Simulation summary

| Formula | Space group | Case | Method | Remark | Result |
|---|---|---|---|---|---|
| B8As3P5 | No. 8 | - | r2SCAN | - | hole mass (harmonic mean over directions) 0.319 m_e; energy of mixing from BP and BAs in the P63mc structure 10.19 meV/atom |
| BaGa2B2O7 | Cmcm | neutral B vacancy, 24-atom cell | SCAN+rVV10 | - | net spin moment of the cell 3 μB |
| Sr4Ag | Fdd2 | (010) surface, 3.8 Å film | r2SCAN | - | density of states within about 0.2 eV of the Fermi level 1.456 states/eV per atom |
| TlLaI | - | neutral La monovacancy (V_La) in a sheet, 24-atom supercell, elemental reference states | r2SCAN | - | formation energy 3.6 eV |
| AsSeCl | No. 156 | - | HSE06+D3(BJ) | - | computed band gap 1.7 eV |
| AuLaSrSTe2 | No. 63 | - | r²SCAN+SOC | doubtful: it includes the strain energy of another functional's geometry | formation energy -1.6 eV/atom |
| HfRuPdGa | I-4m2 | (100) surface, 4.2 Å film | HSE06 | doubtful: it includes the strain energy of another functional's geometry | surface energy 1.8 J/m2 |
| CoNdGe2(001) surface | No. 63 | film thickness 4.1 Å | SevenNet-l3i5 (machine-learned potential) | - | surface energy 1.0 J/m2 |
| CuPt6Cr | No. 225 | neutral antisite Cr on the Cu sublattice (Cr_Cu), simulation box of 32 atoms | AM05 | - | density of states within about 0.4 eV of the Fermi level 1.138 states/eV per atom; spin polarisation near the Fermi level 34.42 %; largest spin moment on one atom 2.590 μB |
| La2Ni3AlGe4 | C222 | Si substituting for Ge (site 1 of 3), 1 in 12 | PBEsol | - | substitution energy -0.3 eV |
| SnZr3 | No. 221 | In atom occupying a Sn lattice site (In_Sn), substitution level 1/8 | LDA | - | density of states within about 0.4 eV of the Fermi level 1.244 states/eV per atom |
| NiPt5GeSi2(010) surface | No. 38 | film thickness 11.5 Å | HSE06 | doubtful: it includes the strain energy of another functional's geometry | surface energy 1.6 J/m2 |
| Zn2Pd6B | - | thin (111)-oriented layer, thickness t ≈ 9 Å (ordered-cell indices), Pt substitution at the outermost Pd sites | rVV10 | doubtful | density of states within about 0.2 eV of the Fermi level 0.557 states/eV per atom |
| SrTa2O6 | - | (010) film, about 8 Å thick (on the ordered crystal's own axes) | PBEsol | - | electron affinity 2.7 eV |
| V2TiTa3C6 | No. 156 | neutral antisite Ti on the Ta sublattice (Ti_Ta) (site 1 of 3), 48-atom supercell, elemental reference states | MACE-MPA-0 (machine-learned potential) | - | formation energy -0.8 eV |
| K2NiF4-type dicalcium silicate | - | Se atom occupying a Si lattice site (Se_Si), substitution level 1/5 | r2SCAN | - | substitution energy 9.1 eV |
| PdCrWMoN | No. 47 | - | SCAN | - | density of states within about 0.4 eV of the Fermi level 0.859 states/eV per atom |
| Mg2GaBiN4 | Pmc21 | - | GLLB-SC | - | mean electron effective mass 0.14 m_e |
| Ba3In2WO9 | P-3m1 | neutral Ba vacancy (site 2 of 2), 45-atom cell, from the pure elements | r²SCAN+rVV10 | - | formation energy 9.2 eV |
| Y3Cu2Al | P4/mmm | - | SevenNet-0 (machine-learned potential) | - | shear modulus (Hill average) 22.96 GPa; Young's modulus (Hill average) 62.15 GPa; elastic constant C11 95.81 GPa; elastic constant C12 57.72 GPa; elastic constant C13 58.10 GPa; elastic constant C33 97.43 GPa |
| RuFe3P4 | No. 5 | - | PBEsol | - | bulk modulus 220 GPa |
| RuSrP(100) surface | No. 129 | film thickness 10.0 Å | SevenNet-0 (machine-learned potential) | - | surface energy 0.8 J/m2 |
| VHf2Se3Te3 | No. 8 | free-standing 2D crystal, 1 monolayer | HSE06+D3(BJ) | doubtful: this k-mesh is coarse for a metal | work function 5.6 eV |
| CuCa2S3 | No. 12 | - | SOGGA | - | density of states within about 0.4 eV of the Fermi level 0.140 states/eV per atom |